Relaxed structures from a DFT study of interstitial H in amorphous In-Ga-Zn oxide (In:Ga:Zn = 1:3:2)

They can include metastable forms and reference structures, such as a clean host or a free molecule. Learned potentials proposed many of the starting structures, and made any amorphous part.

A periodic cell (Ga36In12O96Zn24), relaxed in r2SCAN:
168
Lattice="12.9185 0 0 0 12.9185 0 0 0 12.9185" pbc="T T T"
O 2.51 2.316 0.072
O 10.749 11.864 0.246
Ga 10.279 4.897 0.31
O 6.676 8.436 0.279
O 2.146 5.201 0.398
Zn 4.771 8.812 0.489
O 6.63 3.148 0.633
Zn 6.527 1.293 0.669
O 4.717 10.898 0.681
O 7.17 12.325 0.669
Zn 7.283 6.515 0.846
Ga 11.044 1.788 0.926
O 1.404 7.919 0.976
O 0.608 10.832 1.148
O 11.318 3.616 1.214
O 11.535 8.151 1.229
In 2.672 11.332 1.19
O 9.113 5.781 1.37
O 8.781 9.878 1.398
O 12.55 0.818 1.469
O 5.479 5.601 1.492
Ga 12.128 11.947 1.453
In 9.052 12.079 1.456
Zn 1.451 1.604 1.657
Ga 5.784 11.975 1.915
O 9.685 1.171 1.987
Ga 5.644 3.898 2.046
Ga 0.023 7.349 2.09
O 2.547 0.153 2.317
Zn 7.018 9.134 2.327
In 2.273 4.755 2.441
O 4.59 8.36 2.379
Zn 10.363 9.216 2.353
O 5.976 0.806 2.582
O 0.974 3.166 2.693
O 3.972 3.362 2.746
O 7.214 7.301 2.719
Ga 12.245 3.982 2.809
O 0.106 5.667 2.752
Ga 5.286 6.754 2.934
O 11.479 10.856 2.923
O 2.564 10.223 2.976
Zn 2.728 8.209 3.118
O 6.071 10.649 3.132
Zn 8.956 6.5 3.195
O 6.732 3.602 3.52
O 3.201 6.278 3.457
Zn 0.591 10.301 3.473
O 8.734 11.731 3.493
O 0.597 8.342 3.552
O 9.971 8.074 3.839
Zn 9.987 1.765 3.884
Ga 6.717 1.778 3.978
Zn 4.274 10.236 4.048
O 11.03 3.508 4.109
Ga 2.437 12.678 4.121
Ga 10.359 11.58 4.27
Ga 3.74 2.606 4.43
O 11.119 0.26 4.625
O 5.757 6.144 4.615
Zn 7.307 11.059 4.609
O 0.824 11.892 4.652
O 3.998 12.003 4.74
O 8.293 1.586 4.825
O 8.815 5.325 4.782
O 2.352 1.448 4.86
Ga 7.033 4.83 4.977
Zn 0.027 7.345 5.079
O 4.025 8.692 5.133
O 5.304 1.848 5.224
O 7.435 9.191 5.232
Ga 9.227 8.776 5.345
Ga 10.472 4.737 5.442
Zn 3.306 5.716 5.388
O 3.099 3.836 5.635
Ga 12.607 0.011 5.667
O 10.039 10.46 5.691
O 11.763 6.014 5.858
In 5.837 7.953 5.892
O 1.576 6.63 6.132
O 6.721 12.114 6.094
Zn 4.753 0.003 6.196
O 12.695 8.902 6.359
Zn 8.002 0.707 6.524
O 6.357 4.157 6.53
O 12.751 1.559 6.562
In 1.829 2.438 6.729
O 4.242 6.654 6.846
In 2.79 8.173 6.836
O 9.603 7.848 6.875
O 2.358 10.252 7.02
Ga 5.466 2.641 7.12
O 10.359 3.882 7.077
O 7.028 6.791 7.14
O 9.757 0.305 7.203
Zn 0.336 5.518 7.19
O 3.863 1.517 7.32
O 12.469 11.791 7.327
Ga 0.578 10.215 7.35
In 10.829 1.981 7.686
In 11.502 7.918 7.733
Ga 6.435 11.144 7.657
In 10.147 11.261 7.652
O 5.612 9.428 7.771
O 6.829 1.579 7.869
O 0.809 3.848 7.872
In 5.556 5.603 8.023
O 4.877 12.113 8.103
Ga 8.384 7.397 8.163
O 8.101 11.075 8.388
O 4.839 3.741 8.586
Zn 10.593 5.042 8.644
O 10.698 9.562 8.717
In 3.75 10.431 8.7
Zn 0.184 0.099 8.801
O 1.614 1.457 8.774
O 12.232 6.313 8.751
Ga 3.34 0.676 8.889
O 3.037 8.451 8.976
O 0.36 9.467 9.111
O 9.139 6.098 9.223
O 11.983 1.579 9.403
O 9.293 2.218 9.433
Ga 0.379 2.962 9.444
Ga 5.931 8.63 9.541
O 2.558 11.977 9.482
Ga 7.566 1.634 9.555
O 7.747 8.372 9.617
O 5.468 6.84 9.737
O 11.553 4.022 10.016
Ga 1.625 8.497 10.121
Ga 11.732 10.211 10.104
Ga 8.472 11.519 10.137
O 10.29 11.684 10.08
Ga 4.887 3.162 10.292
O 3.938 1.57 10.406
O 5.178 10.148 10.388
O 7.335 0.035 10.466
O 12.786 11.825 10.527
O 6.699 2.903 10.675
Zn 12.741 5.572 10.683
Ga 10.385 2.82 10.772
O 1.122 3.948 10.816
Zn 8.218 6.763 10.783
Ga 1.626 11.498 10.99
O 1.21 6.985 11.072
Zn 11.209 12.753 11.413
O 4.155 4.346 11.457
Zn 5.052 6.152 11.517
O 1.879 9.763 11.505
O 7.798 10.595 11.544
O 11.882 9.119 11.586
In 5.941 11.639 11.736
O 7.009 5.695 11.918
O 10.919 1.599 12.029
O 9.286 3.847 12.002
Ga 3.441 1.014 12.139
Ga 2.437 3.896 12.053
Ga 7.434 3.913 12.065
O 9.238 7.863 12.059
O 11.463 5.962 12.24
O 3.929 7.492 12.304
O 2.329 12.485 12.337
Ga 11.003 7.722 12.404
O 5.084 0.453 12.595
Ga 2.254 6.907 12.615
Ga 8.219 9.243 12.65
Zn 0.437 9.346 12.855

A periodic cell (Ga36HIn12O96Zn24, charge +1), relaxed in r2SCAN:
169
Lattice="12.9185 0 0 0 12.9185 0 0 0 12.9185" pbc="T T T"
O 2.517 2.314 0.081
O 6.552 8.491 0.077
Ga 10.331 4.814 0.271
O 10.737 11.808 0.275
O 2.149 5.191 0.396
Zn 4.626 8.891 0.476
O 6.642 3.128 0.618
Zn 6.513 1.271 0.668
O 4.681 10.918 0.683
O 7.155 12.303 0.671
Ga 11.062 1.754 0.92
Zn 7.386 6.068 0.88
O 1.382 7.909 0.935
H 6.712 8.088 0.972
O 0.599 10.803 1.13
O 11.385 3.57 1.187
O 11.521 8.1 1.239
In 2.639 11.352 1.211
O 9.182 5.604 1.429
O 12.56 0.787 1.47
O 5.51 5.539 1.483
O 8.749 9.859 1.451
Ga 12.133 11.923 1.465
In 9.037 12.091 1.458
Zn 1.453 1.606 1.661
Ga 5.776 11.944 1.916
O 9.692 1.16 1.984
Ga 5.609 3.824 2.036
Ga 0.044 7.332 2.077
O 2.54 0.161 2.343
O 4.532 8.347 2.33
Zn 10.421 9.242 2.324
In 2.267 4.748 2.437
O 7.231 7.381 2.377
O 5.97 0.791 2.58
O 0.983 3.152 2.718
O 3.948 3.327 2.738
Ga 12.255 3.966 2.809
O 0.121 5.654 2.752
Ga 5.258 6.764 2.854
Zn 7.37 9.213 2.875
O 11.492 10.844 2.948
O 2.554 10.247 3.002
Zn 8.959 6.508 3.152
Zn 2.745 8.214 3.189
O 6.054 10.676 3.189
O 6.718 3.596 3.508
O 3.246 6.245 3.463
O 0.625 8.323 3.545
Zn 0.594 10.286 3.513
O 8.728 11.679 3.487
O 9.886 8.114 3.788
Zn 9.983 1.774 3.876
Ga 6.697 1.775 3.978
O 11.021 3.512 4.097
Zn 4.26 10.276 4.07
Ga 2.416 12.67 4.142
Ga 10.356 11.582 4.278
Ga 3.709 2.59 4.43
O 5.941 6.284 4.496
O 11.109 0.263 4.618
O 8.819 5.349 4.744
Zn 7.267 11.218 4.653
O 0.806 11.882 4.68
O 8.281 1.555 4.801
O 3.976 12.019 4.789
O 2.325 1.441 4.877
Ga 7.039 4.846 4.938
O 7.442 9.181 4.985
Zn 0.03 7.345 5.075
O 4.004 8.696 5.103
O 5.288 1.859 5.224
Ga 9.242 8.799 5.346
Ga 10.465 4.746 5.427
Zn 3.23 5.698 5.395
O 3.083 3.825 5.636
Ga 12.589 0.016 5.676
O 10.01 10.477 5.705
O 11.747 6.032 5.847
In 5.828 7.978 5.862
O 1.562 6.634 6.149
Zn 4.724 0.035 6.231
O 6.697 12.158 6.158
O 12.664 8.919 6.326
Zn 8.007 0.753 6.537
O 6.321 4.204 6.482
O 12.724 1.571 6.557
In 1.807 2.434 6.733
O 4.257 6.648 6.778
In 2.799 8.169 6.835
O 9.579 7.866 6.864
O 2.348 10.24 7.017
Ga 5.449 2.676 7.102
O 10.337 3.895 7.062
O 7.016 6.861 7.141
O 9.755 0.309 7.193
Zn 0.303 5.51 7.191
O 3.849 1.541 7.334
Ga 0.564 10.213 7.334
O 12.454 11.791 7.338
In 10.825 1.993 7.667
In 11.496 7.915 7.714
Ga 6.415 11.188 7.721
In 10.15 11.275 7.672
O 6.815 1.613 7.848
O 5.618 9.451 7.75
O 0.8 3.85 7.872
In 5.559 5.631 8.005
O 4.85 12.138 8.145
Ga 8.38 7.425 8.18
O 8.098 11.055 8.393
O 4.845 3.771 8.571
Zn 10.561 5.035 8.653
O 12.201 6.307 8.74
O 10.686 9.549 8.708
In 3.729 10.436 8.701
Zn 0.16 0.088 8.828
O 1.585 1.448 8.769
Ga 3.318 0.679 8.893
O 3.056 8.442 8.967
O 0.351 9.432 9.088
O 9.118 6.111 9.23
O 11.957 1.585 9.408
O 9.28 2.202 9.41
Ga 0.373 2.958 9.442
Ga 7.558 1.611 9.531
Ga 5.931 8.637 9.53
O 2.53 11.977 9.479
O 7.749 8.392 9.642
O 5.484 6.844 9.737
O 11.543 4.014 10.007
Ga 1.63 8.478 10.099
Ga 11.732 10.177 10.094
Ga 8.475 11.49 10.144
O 10.289 11.662 10.078
Ga 4.866 3.171 10.271
O 7.326 0.007 10.437
O 3.902 1.591 10.401
O 5.183 10.156 10.374
O 12.776 11.792 10.532
O 6.675 2.863 10.645
Ga 10.422 2.745 10.734
Zn 12.737 5.562 10.661
O 1.113 3.936 10.818
Zn 8.204 6.775 10.799
O 1.209 6.965 11.043
Ga 1.621 11.489 10.997
O 4.152 4.351 11.449
Zn 11.203 12.688 11.445
Zn 5.053 6.155 11.516
O 1.877 9.746 11.482
O 11.848 9.094 11.586
O 7.811 10.592 11.572
In 5.941 11.644 11.722
O 7.023 5.632 11.907
O 10.918 1.542 12.027
Ga 7.454 3.833 12.008
O 9.305 3.783 11.98
Ga 2.435 3.887 12.048
Ga 3.434 1.011 12.132
O 11.452 5.942 12.219
O 9.19 7.817 12.161
O 3.915 7.489 12.297
O 2.318 12.484 12.34
Ga 10.982 7.693 12.411
O 5.087 0.456 12.561
Ga 2.242 6.889 12.593
Ga 8.226 9.258 12.696
Zn 0.432 9.329 12.824

A periodic cell (Ga36HIn12O96Zn24, charge +1), relaxed in HSE06:
169
Lattice="12.9185 0 0 0 12.9185 0 0 0 12.9185" pbc="T T T"
O 2.525 2.304 0.06
O 6.562 8.501 0.104
Ga 10.324 4.813 0.278
O 10.734 11.823 0.291
O 2.163 5.184 0.39
Zn 4.634 8.881 0.488
O 6.63 3.124 0.62
Zn 6.484 1.264 0.671
O 4.673 10.924 0.699
O 7.16 12.298 0.675
Ga 11.062 1.752 0.914
Zn 7.38 6.08 0.875
O 1.368 7.895 0.922
H 6.728 8.105 0.996
O 0.606 10.818 1.118
O 11.372 3.568 1.192
O 11.518 8.093 1.24
In 2.641 11.366 1.221
O 9.177 5.614 1.424
O 8.76 9.866 1.442
O 12.558 0.788 1.46
O 5.52 5.536 1.499
Ga 12.137 11.926 1.466
In 9.036 12.094 1.463
Zn 1.452 1.609 1.648
Ga 5.791 11.924 1.916
O 9.7 1.15 1.978
Ga 5.61 3.824 2.042
Ga 0.042 7.328 2.075
O 4.522 8.332 2.337
Zn 10.428 9.244 2.322
O 2.526 0.161 2.35
In 2.267 4.747 2.426
O 7.224 7.392 2.377
O 5.971 0.772 2.579
O 0.988 3.16 2.704
O 3.951 3.333 2.747
O 0.121 5.646 2.724
Ga 12.258 3.963 2.803
Ga 5.272 6.766 2.855
Zn 7.404 9.218 2.891
O 11.503 10.846 2.947
O 2.555 10.237 2.99
Zn 8.953 6.505 3.156
Zn 2.742 8.202 3.191
O 6.06 10.671 3.196
O 6.717 3.589 3.509
O 3.232 6.231 3.466
O 0.619 8.314 3.543
Zn 0.607 10.285 3.51
O 8.742 11.655 3.482
O 9.851 8.134 3.787
Zn 9.983 1.764 3.871
Ga 6.689 1.77 3.972
O 11.027 3.504 4.088
Zn 4.25 10.278 4.071
Ga 2.412 12.684 4.15
Ga 10.364 11.571 4.277
Ga 3.708 2.603 4.44
O 5.955 6.287 4.492
O 11.106 0.247 4.631
O 8.823 5.332 4.74
Zn 7.274 11.216 4.659
O 0.808 11.89 4.678
O 8.273 1.532 4.785
O 3.96 12.018 4.797
O 2.332 1.448 4.888
Ga 7.042 4.841 4.935
O 7.442 9.182 5.005
Zn 0.034 7.356 5.097
O 4.016 8.702 5.123
O 5.288 1.867 5.219
Ga 10.473 4.729 5.421
Zn 3.204 5.701 5.402
Ga 9.24 8.803 5.361
O 3.058 3.828 5.636
Ga 12.59 0.011 5.681
O 10.004 10.482 5.712
O 11.758 6.006 5.82
In 5.829 7.97 5.853
Zn 4.732 0.044 6.222
O 1.563 6.661 6.18
O 6.703 12.158 6.165
O 12.638 8.92 6.341
Zn 8.016 0.758 6.536
O 6.315 4.208 6.475
O 12.728 1.563 6.558
In 1.805 2.436 6.734
O 4.26 6.648 6.773
O 9.581 7.871 6.878
In 2.822 8.172 6.85
O 2.337 10.222 7.035
Ga 5.464 2.679 7.11
O 10.345 3.878 7.056
O 7.003 6.869 7.139
O 9.762 0.315 7.213
Zn 0.286 5.511 7.191
O 3.866 1.552 7.335
Ga 0.556 10.203 7.342
O 12.463 11.787 7.335
In 10.838 1.991 7.672
In 11.487 7.935 7.736
Ga 6.413 11.191 7.724
In 10.143 11.283 7.67
O 5.614 9.463 7.757
O 6.832 1.624 7.853
O 0.8 3.849 7.869
In 5.553 5.637 7.995
O 4.844 12.136 8.138
Ga 8.369 7.414 8.176
O 8.098 11.066 8.396
O 4.877 3.779 8.576
O 1.598 1.447 8.748
Zn 10.543 5.026 8.651
O 12.172 6.313 8.727
O 10.696 9.577 8.704
In 3.731 10.444 8.703
Zn 0.168 0.093 8.82
Ga 3.327 0.68 8.882
O 3.059 8.459 8.972
O 0.344 9.419 9.09
O 9.092 6.097 9.22
O 11.973 1.592 9.394
O 9.286 2.203 9.422
Ga 0.377 2.961 9.435
Ga 7.566 1.613 9.539
Ga 5.927 8.643 9.52
O 2.541 11.979 9.485
O 7.741 8.386 9.63
O 5.479 6.851 9.719
O 11.535 4.013 10.006
Ga 1.631 8.478 10.098
Ga 11.734 10.184 10.101
Ga 8.477 11.491 10.144
O 10.287 11.654 10.098
Ga 4.872 3.166 10.267
O 7.333 0.005 10.432
O 3.902 1.592 10.39
O 5.19 10.167 10.368
O 12.782 11.793 10.528
Ga 10.414 2.757 10.744
O 6.675 2.854 10.656
Zn 12.727 5.559 10.665
O 1.108 3.929 10.818
Zn 8.207 6.779 10.796
O 1.217 6.962 11.035
Ga 1.624 11.49 10.995
O 4.142 4.347 11.429
Zn 5.04 6.155 11.49
O 1.867 9.748 11.47
Zn 11.201 12.689 11.452
O 11.844 9.095 11.588
O 7.804 10.592 11.566
In 5.949 11.642 11.713
O 7.021 5.628 11.903
O 10.924 1.551 12.022
Ga 7.446 3.832 12.015
O 9.296 3.781 11.993
Ga 2.435 3.881 12.039
Ga 3.438 1.001 12.114
O 11.431 5.946 12.218
O 9.19 7.834 12.153
O 3.912 7.481 12.305
O 2.331 12.475 12.337
Ga 10.977 7.698 12.416
O 5.092 0.443 12.528
Ga 2.24 6.882 12.588
Ga 8.225 9.267 12.696
Zn 0.437 9.332 12.822
